DFT results

Compound, System, Method, Remark, "Nitrogen 1s initial-state chemical shift in binding energy, referenced to the perfect lattice and averaged over the 2 atoms in the lower-valued of 2 distinct sets lying 2.0 Å from the centre of the defect [eV]", "N 1s BE shift vs. defect-free bulk in the initial-state approximation (single atom 2.0 Å from the defect centre, higher-valued of 2 environments at this distance) [eV]", "Initial-state ΔE_B(N 1s), defective minus perfect crystal, for a single atom 2.9 Å from the defect centre (lower signed value of 2 site types there) [eV]", "N 1s BE(defective) − BE(pristine), initial state only, 2-atom mean for the higher-valued of 2 kinds of site at 2.9 Å from the defect centre [eV]", N 1s E_B(defective) − E_B(pristine) in the initial-state picture for an atom 3.0 Å from the defect centre [eV], N 1s E_B(defective) − E_B(pristine) in the initial-state picture for an atom 3.5 Å from the defect centre [eV]
AlN, "Sc–H complex (Sc_Al–Hᵢ), charge -1", r2SCAN, such values missed their lab check, -1.08, -0.76, -0.88, -0.60, -0.85, -0.16